Simulation summary

compound & symmetry & method & λ_dip (reflectance) [nm] & reflectance at the dip minimum [%] \\
\hline
Y6Mg5Ga & Cmmm & r2SCAN & 490 & 51 \\